Calculated properties

crystal; symmetry; method; remark; formation energy referenced to the I4̄ phases of AgZnPO₄ and AgZnPS₄ [meV per atom]
AgZnPS₂O₂; #5; RPA@r2SCAN; doubtful: it includes the strain energy of another functional's geometry; 17.05